Q: What does rev-vdW-DF2 give for the band of the antisymmetric Si-O stretch of O bonded to two Si (one mode per cell) at the reacting site before the step O-SiMe3* + ZnEt2 → O-ZnEt* + SiMe3Et (earlier: SiMe3(NMe2) binds at O-H and loses NMe2 as HNMe2) on SiO2(101) (α-cristobalite, 4.9 single silanols/nm²) (1.6 nm² per periodic cell) (remark: not checked against measurements)?
A: The IR intensity per cell with the field normal to the surface is 310 km/mol.

Q: What does r2SCAN+rVV10 give for the band of the twist of CH2 bonded to C and Ga (mixed with the rock of CH3 bonded to C; the lower in wavenumber of 2 such; one mode per cell) at the reacting site after the step O-H* + GaEt3 → O-GaEt2* + C2H6 on hydroxylated (-111) surface of monoclinic HfO2 with 2.3 terminal OH/nm² and 2.3 bridging OH/nm² (1.3 nm² per periodic cell) (remark: not checked against measurements; the product may have lower forms)?
A: The IR intensity per cell with the field normal to the surface is 0.3 km/mol.